crystal	space group	theory	surface formation energy [J m⁻²]
Ta3AuC2(0001) surface	P-3m1, #164	r²SCAN	1.01
Sc2Zr3CoNi4Sn5(221) surface	C2, #5	r²SCAN	1.70